Formula & System & Method & r(Ge–O) for the bond made in the reaction [angstrom] & Mayer bond index of the Ge-O bond that the reaction creates \\
\hline
intermediate of the gas-phase ligand exchange Ir(acac)(CO)2 + GeH4 → IrH(CO)2 + GeH3OC(CH3)(CHC(CH3)(O)) & singlet, whose only reacting bonds are the old Ir-O and the new Ir-H, off the path; acac: acetylacetonate & ωB97X-D3(BJ) & 3.09 & 0.00 \\